PET-OMat-S (machine-learned potential) gives AuNi2Sn (space group P4/mmm) a bulk modulus B of 145 GPa.

DFT (PBEsol) gives LaMoN3 (space group Cmcm) a bulk modulus B of 136 GPa.

MACE-MPA-0 (machine-learned potential) gives Ba3Lu2O7 (space group I4/mmm) a bulk modulus B of 86 GPa.

HISS predicts that MoNb2W3 (space group P4/mmm) has a bulk modulus B of 284 GPa.

DFT (PBEsol) gives Ta2WCN2 (space group Amm2) a bulk modulus B of 376 GPa.

Stillinger-Weber (force field) predicts that ZnCdHg2SeS2Te (space group Pm) has a bulk modulus B of 62 GPa.

PET-OMat-S (machine-learned potential) gives NbNiGe (space group P4/nmm) a bulk modulus B of 183 GPa.

PET-MAD-S 1.6 (machine-learned potential) gives Ti3ZnC2 MAX phase a bulk modulus B of 147 GPa.

SevenNet-0 (machine-learned potential) gives YZn2 (space group Imma) a bulk modulus B of 62 GPa.

rVV10 gives Hf3TeSe (space group Cmcm) a bulk modulus B of 51 GPa.

PET-MAD-S 1.6 (machine-learned potential) gives Sc2GeTe (space group R-3m) a bulk modulus B of 62 GPa.

DFT (PBEsol) predicts that Mo2Nb3N5 (space group P-6m2) has a bulk modulus B of 353 GPa.

DFT (PBEsol) gives GaAl4As4Sb (space group Imm2) a bulk modulus B of 67 GPa.

MACE-MPA-0 (machine-learned potential) gives Ca3AlO (space group Pm-3m) a bulk modulus B of 49 GPa.

SevenNet-l3i5 (machine-learned potential) gives MnIn2S2Se2 (space group P1) a bulk modulus B of 28 GPa.

DFT (PBEsol) predicts that Li2AcBSe4 (space group I-42m) has a bulk modulus B of 56 GPa.

DFT (PBEsol) predicts that FrLuSe2 (space group R-3m) has a bulk modulus B of 40 GPa.

DFT (PBEsol) predicts that CoRh2Pd (space group I-4m2) has a bulk modulus B of 241 GPa.

DFT (PBEsol) gives CaCu2Ga3 (space group P6/mmm) a bulk modulus B of 86 GPa.

MEAM (force field) predicts that VPd7 (space group I4/mmm) has a bulk modulus B of 208 GPa.

MACE-MPA-0 (machine-learned potential) gives Y3GaO (space group Pm-3m) a bulk modulus B of 80 GPa.

PET-MAD-S 1.6 (machine-learned potential) gives Al4PAs2Sb (space group R3m) a bulk modulus B of 65 GPa.

SevenNet-l3i5 (machine-learned potential) gives CsIBr6 (space group R-3m) a bulk modulus B of 7 GPa.

DFT (PBEsol) gives Co4Al3Ge (space group P4/mmm) a bulk modulus B of 192 GPa.

PET-OMAD-S (machine-learned potential) gives ZrHfAg (space group P4/nmm) a bulk modulus B of 94 GPa.

r2SCAN meta-GGA gives Mg2Cd3SeS4 (space group Cm) a bulk modulus B of 58 GPa.

WC gives RbLi2Sb (space group R-3m) a bulk modulus B of 17 GPa.

PET-OMat-S (machine-learned potential) predicts that Sc5Cr (space group Cmmm) (remark: not the ground state) has a bulk modulus B of 51 GPa.

HSE06+D3(BJ) predicts that NbWSSe3 (space group P3m1) has a bulk modulus B of 67 GPa.

rVV10 predicts that In4TeSe2S (space group Pm) has a bulk modulus B of 26 GPa.

DFT (PBEsol) gives Ba2SeH2 (space group P-3m1) a bulk modulus B of 34 GPa.

DFT (PBEsol) gives AlB7P8 (space group P3m1) a bulk modulus B of 150 GPa.